First-principles data

beta-Ga₂O₃ (space group C2/m), substitutional selenium impurity at the oxygen site, on O bonded to 4 Ga at 2.01 Å on average, magnetization 1 μB per cell at charge +5 and 0 μB per cell at charge +4
functional: HISS
remark: it has rearranged away from the named sites; one charge is never the lowest (negative U); an unsure charge correction; such barriers missed their lab check, and real ones can be far lower
Marcus activation energy for electron capture by the defect in charge state +5: 1.43 eV

A-La₂O₃, complex formed by a substitutional fluorine impurity at the oxygen site and a substitutional yttrium impurity at the lanthanum site, minimum-energy configuration at every charge state
functional: HSE06
remark: not checked against measurements
charge-state transition level (1+/1-) referenced to the VBM: 5.01 eV
∂(ε(+1/-1) − E_VBM)/∂P: 32 meV/GPa
pressure coefficient of EC − ε(+1/-1): -27 meV/GPa

NO adsorbate on the Si termination of HfSi(210) (axis convention b < c < a)
functional: RPBE//rev-vdW-DF2
remark: the same calculation in rev-vdW-DF2 missed its lab check on binding energies
Gibbs free energy change on adsorption (harmonic) at 200 °C and 10 Pa: -1.25 eV
Gibbs free energy change on adsorption (harmonic) at 300 °C and 10 Pa: -0.99 eV
Gibbs free energy change on adsorption (harmonic) at 400 °C and 10 Pa: -0.73 eV

chlorinated m-HfO₂(1̄11) with 9.2 Cl/nm², reaction Hf* + 4 Cl* + 2 PF3(g) → Hf vacancy + HfCl4(PF3)2(g) at a top Hf atom (originally bonded to 4 O and 3 Cl), in-plane supercell area: 1.31 nm2
functional: rev-vdW-DF2//r²SCAN+rVV10
remark: not checked against measurements; includes the strain of a crowded layer; may include a rearrangement of the surface
overall ΔE per removed atom: 0.47 eV

CH₃OH* → CH₂OH* + H* on Rh(211) at a MeCp precoverage of 1.7 nm⁻², periodic surface cell of 1.78 square nanometres
functional: harmonic transition-state theory on RPBE//rev-vdW-DF2
remark: the layer has a lower arrangement that the search missed; any barrier to entering the layer is left out
log10 γ (reaction probability per gas-phase collision with the surface, no blocking by the layer, 300 °C): -8.7

Gd,F-codoped polar orthorhombic Hf₀.₅Zr₀.₅O₂ (Pca2₁) with Gd on 12.5% of cation sites and F on 6.25% of anion sites, 0 GPa, Hf₁₄Zr₁₄Gd₄O₆₀F₄ quasirandom supercell, single configuration
functional: PBEsol
remark: not checked against measurements
Hill-averaged bulk modulus: 204 GPa
arithmetic mean of the Voigt and Reuss shear moduli: 97 GPa

amorphous GaZnO_x (Ga/Zn = 2/1), O atom (bonded to 2 Ga and 1 Zn; 3.78 Å from the defect) at interstitial H (charge -1; as a hydroxyl; nearest metals Ga at 2.5 Å, Zn at 2.5 Å, Ga at 2.5 Å, Ga at 2.7 Å and Ga at 2.8 Å)
functional: HSE06 on r²SCAN geometries
remark: such values missed their lab check; a learned potential made the glass; metals trap two of the electrons
C_Q (e²qQ/h) of ¹⁷O: 6.65 MHz

surface reaction SiH₃N(CH₃)₂* → SiH₂N(CH₃)₂* + H* on silicon-terminated tetragonal MoSi₂(112) precovered with 2.4 (CH₃)₃CN/nm², periodic surface cell of 1.65 square nanometres
functional: r²SCAN+rVV10//rev-vdW-DF2
remark: the same calculation in rev-vdW-DF2 missed its lab check on clean surfaces' barriers; it binds differently on the clean surface; the clean surface's cell may differ in width
coverage-induced shift of the transition-state energy from its clean-surface value, both relative to the gas phase: 1.75 eV

tetragonal P42/nmc ZrO₂ co-doped with Sc on 6.25% of cation sites and H on 3.12% of anion sites, 0 GPa, Zr₃₀Sc₂O₆₂H₂ quasirandom supercell, single configuration
functional: r²SCAN+rVV10
effective coordination number of H: 2.5
mean bond distance of H to its bonded neighbours: 2.126 Å

lone Cr adatom on pristine Si(100) (asymmetric dimers, p(2×2) periodicity)
functional: r²SCAN+rVV10
remark: this method missed its lab check on metal adatoms; probably depends on the cell's size; one such structure, met by chance
adsorption energy from the free atom, once it has entered or rearranged the surface: -3.560 eV

TiSi₂ (space group Cmcm), vacancy-assisted niobium migration, on the Ti site, paired with a V_Ti, axes a < c < b, rich limits from the pure elements or spontaneous vacancy formation, competing phases ignored
functional: PBEsol on r²SCAN geometries
remark: the same calculation in r2SCAN missed its lab check; an upper bound; diffusion in real samples may be far faster
activation energy for diffusion including vacancy formation in the titanium-rich limit: 8.49 eV
activation energy for diffusion including vacancy formation in the silicon-rich limit: 6.48 eV

α-cristobalite SiO2(101) with 4.9 single silanols per nm², band of the Hf-O stretch of OH bonded to Hf (the 3rd highest in wavenumber of 3 such; one mode per cell) at the reacting site after the step O-Hf(C5H5)(OH)2* + H2O → O-Hf(OH)3* + CpH (earlier: HfCp(NMe2)3 binds at O-H and loses NMe2 as HNMe2, then H2O replaces the grafted group's NMe2 with OH, releasing HNMe2 (twice)), 1.6 nm² cell
functional: PBEsol
remark: not checked against measurements; the product may have lower forms; less sure, as it couples to atoms that were held; rough, from few k-points
IR intensity per cell summed over both in-plane directions: 120 km/mol

shorted metal-ferroelectric-metal structure of Pca2_1 HfO₂(001) with Mo(110) as top and bottom electrodes, 8 cation planes thick, bcc Mo strained to fit the film, abrupt single-domain model, polarization counted from cubic fluorite, with 1/2 O removed for each outermost cation at its top interface, polarized away from the top interface
functional: RPBE on r²SCAN+rVV10 geometries
remark: the same calculation in HSE06 missed its lab check
Schottky barrier for electrons ΦBn (P away from the contact): 1.57 eV
Schottky barrier for electrons ΦBn (P toward the contact): 2.32 eV
hole barrier height for polarization directed away from the interface: 3.03 eV
depth of the valence-band maximum below the electrode Fermi level (P toward the interface): 2.27 eV

gas-phase dissociative ionization e⁻ + MoCpBr2 → MoBr2 + Cp⁺ + 2 e⁻
functional: CCSD(T)//ωB97X-D3(BJ)
remark: not checked against measurements
thermochemical onset at 0 K: 12.42 eV

hydroxylated m-ZrO₂(1̄11) surface bearing 2.3 terminal and 2.3 bridging OH plus 2.3 H₂O per nm², reaction O-H* + Ti(OiPr)4 → O-Ti(OiPr)3* + iPrOH (first ligand exchange), 1.33 nm² simulation cell
functional: r²SCAN+rVV10
remark: not checked against measurements
E_ads of the unreacted molecule (negative = bound): -2.65 eV
reaction energy from separated reactants to separated products: -0.98 eV
energy change from the separated reactants to the separated products, at the energetically preferred site found: -2.24 eV
product-complex energy relative to the separated reactants (products adsorbed, not yet desorbed): -1.96 eV
desorption energy of the gaseous product: 0.98 eV

sellaite (MgF₂), substitutional beryllium impurity at the magnesium site
functional: HSE06
highest stable charge state: 1 e
minimum stable charge state: 0.00 e

amorphous GaZnO_x (Ga/Zn = 5/1), O atom (bonded to 3 Ga; 2.62 Å from the defect) at an O vacancy (charge +2; the missing O was bonded to 3 Ga; nearest metals Ga at 2.3 Å, Ga at 2.3 Å, Ga at 2.9 Å, Ga at 3.0 Å and Zn at 3.3 Å)
functional: r2SCAN
remark: not checked against measurements; a learned potential made the glass; includes a lasting rearrangement of the glass; without the cell's charged background, about 0.2 eV higher per unit of positive charge; with the core hole its sign may differ
O 1s BE shift (initial state only) vs. mean O BE of the defect-free film: 0.88 eV
initial-state O 1s core-level shift (CLS) from the same atom's binding energy in the pristine structure: 0.56 eV

a-InGaZnO₄ (cooling rate 270 K/ps), Ga atom (bonded to 4 O and 1 H; to 4 O without the defect; 1.85 Å from the defect) at an O vacancy with one H 2.7 Å away (charge -1; as H on metal; the missing O was bonded to 1 In, 1 Ga and 1 Zn; the metals nearest to the vacant site are In at 1.3 Å, Ga at 1.6 Å, Zn at 2.7 Å, In at 3.1 Å and Ga at 3.4 Å)
functional: HSE06 on r²SCAN geometries
remark: such values missed their lab check; a learned potential made the glass; metals trap two of the electrons, and in HSE06 such forms are almost never as stable as charge +1
⁷¹Ga quadrupole coupling constant (C_Q): 17.1 MHz

polar orthorhombic (Pca21) ZrO2 with Zn on 3.12% of the cation sites and Mo on 3.12% of the cation sites, stress-free, one quasi-random Zr30ZnMoO64 cell, uniform polarization reversal with the polar and spacer layers swapping roles
functional: PBEsol
remark: the same calculation in r2SCAN+rVV10 missed its lab check; another path to the same state is lower; real films switch at far lower fields
homogeneous-switching coercive field from the path's steepest slope, forward: 11.9 MV/cm
homogeneous-switching coercive field from the path's steepest slope, backward: 12.2 MV/cm

γ-InSe (R3m) doped with Zn on 2% of the In sites (3.4×10²⁰ cm⁻³), layered bulk, q = 0 dopants in a periodic supercell, site adjacent to 3 Se and 1 In on the −z side of its layer, cell fixed at the host r2SCAN+rVV10 lattice, dopant site 3m, spin-orbit coupling not included
functional: TASK on r²SCAN+rVV10 geometries
remark: not checked against measurements; another form is close in energy, and other methods may prefer it
band velocity at EF normalised to the undoped value after correction for band folding by the dopant array: 0.96
spectral weight of the band crossing EF after unfolding: 80 %
relative Zn weight in the band's Fermi-surface states: 2.9 %
projected weight of the undoped band on the atom to be replaced, at the Fermi surface: 0.5 %

hexagonal GaN, complex formed by a substitutional boron impurity at the gallium site and a substitutional calcium impurity at the gallium site, charge 0, Cs symmetry, local vibrational mode: the 8th highest of 9, in a phonon gap
functional: r2SCAN
remark: its lab check passed, but had no case like this
harmonic vibrational frequency: 439 1/cm
harmonic local-mode frequency with boron-10 substituted for the defect's boron-11 atom: 443 1/cm

amorphous InGaO_x (In/Ga = 1/2), O atom (bonded to 1 In and 2 Ga at 1.80 to 2.08 Å), defect-free quenched configuration #7
functional: HSE06 on r²SCAN geometries
remark: such values missed their lab check; a learned potential made the glass
C_Q (e²qQ/h) of ¹⁷O: 5.21 MHz

amorphous Al2O3 on amorphous InGa3Zn2O8, Al atom (bonded to 4 O at 1.81 to 1.93 Å and 1 N at 1.84 Å; bonded to the added N; 3.4 Å into the amorphous Al2O3 from the interface) at an O vacancy with added N (charge 0; spin moment 1 μB; 5.2 Å into the amorphous Al2O3 from the interface) in a stack
functional: HSE06
remark: one small model of the interface; includes a wider rearrangement of the stack
ground-state IAO charge of Al: 1.26 e

V_Si plus added H close to the interface between HfO₂ and Si(001), 3.1 Å deep in Si, interface 1, top HfO₂/Si(001) interface
functional: r2SCAN
remark: one site in one model; the passivant doesn't stay bonded at the defect; includes a wider rearrangement of the stack; the defect moves or rebonds away from this site; its depth differs with its charge; the same calculation in HSE06 missed its lab check
ε(+2/+1) − E_VBM, Si: 0.49 eV
ε(+2/0) − E_VBM, Si: 0.40 eV
ε(+1/-1) − E_VBM, Si: 0.42 eV

amorphous GaZnO_x (Ga/Zn = 1/5), O atom (bonded to 4 Zn; 2.23 Å from the defect) at an O vacancy holding two H (charge +2; as one H on metal and a hydroxyl; the missing O was bonded to 4 Zn; nearest metals Zn at 1.9 Å, Zn at 1.9 Å, Zn at 2.3 Å, Zn at 2.9 Å and Zn at 3.1 Å)
functional: r2SCAN
remark: such values missed their lab check; a learned potential made the glass
C_Q (e²qQ/h) of ¹⁷O: -2.62 MHz
asymmetry ηQ of the quadrupole coupling tensor: 0.74

Al(CH₃)₂Cl on the Al/Sc-terminated (111) surface of Al₃Sc at an initial CH₃ coverage of 8.6 nm⁻², periodic surface cell of 1.16 square nanometres
functional: RPBE//rev-vdW-DF2
remark: the same calculation in rev-vdW-DF2 missed its lab check on clean surfaces; an adsorbed state may be short-lived; it binds differently on the clean surface
change in adsorbate binding energy from the clean surface (positive = weakened, negative = strengthened): 0.79 eV

gaseous NbCl5(OMe2), name: pentachloro(dimethyl ether)niobium
functional: ωB97X-D3(BJ)
Nb Hirshfeld charge: 0.72 e
least positive chlorine partial atomic charge (Hirshfeld): -0.19 e
most positive stockholder (Hirshfeld) charge of any Cl atom: -0.11 e
Hirshfeld group charge of the Me2O ligand: 0.18 e

amorphous Na2Si2O5, one N2 molecule
functional: transition-state theory on rev-vdW-DF2 on r²SCAN+rVV10 geometries
remark: not checked against measurements; a learned potential made the glass; uncertain by an order of magnitude or more; a real film may be far more permeable; in some cells a lower path may be missing, or what the saddle joins is unconfirmed, or the barrier is only a lower bound for its path, or one of the path's saddles is unconfirmed, so the barrier may be too low
common logarithm of the infinite-dilution permeability in mol m⁻¹ s⁻¹ Pa⁻¹ at T = 25 °C (median of 5 supercells): -41.8
common logarithm of the infinite-dilution permeability in mol m⁻¹ s⁻¹ Pa⁻¹ at T = 200 °C (median of 5 supercells): -31.9
common logarithm of the infinite-dilution permeability in mol m⁻¹ s⁻¹ Pa⁻¹ at T = 400 °C (median of 5 supercells): -26.8

In-Ga-Zn oxide (amorphous, 4:1:1 metal atomic ratio), O atom (bonded to 2 In and 1 Ga; 3.52 Å from the defect) at interstitial H (charge +1; as a hydroxyl; nearest metals Zn at 2.3 Å, Ga at 2.5 Å, In at 2.6 Å, In at 3.4 Å and In at 3.4 Å)
functional: LAK on r²SCAN geometries
remark: such values missed their lab check; a learned potential made the glass; includes a lasting rearrangement of the glass
C_Q (e²qQ/h) of ¹⁷O: 4.41 MHz

the reaction SiCH3* + H* → CH4* + Si* on Pt(111)
functional: r²SCAN+rVV10//rev-vdW-DF2
remark: not checked against measurements
reaction energy with each species adsorbed separately: 1.05 eV

the reaction CoCl2* → CoCl* + Cl* on Co/Si-terminated CoSi(100) precovered with 6.8 CH3 per nm², 1.17 nm² cell
functional: optB88-vdW//rev-vdW-DF2
remark: the same calculation in rev-vdW-DF2 missed its lab check on clean surfaces' barriers; the barrier may be too high, as the path starts above the reactants' lowest state; the layer rearranges into a higher form than its reference, and a lower one may exist
transition-state energy relative to the gas-phase reactant: -2.00 eV
coverage-induced shift of the transition-state energy from its clean-surface value, both relative to the gas phase: 1.21 eV

aqueous-phase reaction of OH⁻ with Si(SiH₃)₃-SiH₃ (Si cluster model) that breaks the Si-Si bond, 1 M etchant, 3 more waters treated explicitly, associative channel
functional: PBE0-D3(BJ)/SMD//B3LYP-D4
remark: this method missed its lab check
ΔG‡(25 °C, largest rise from reactants or any earlier minimum): 63.3 kJ mol⁻¹
base-10 logarithm of the per-bond Eyring rate in s⁻¹ at 25 °C and an etchant concentration of 1 mol L⁻¹: 1.7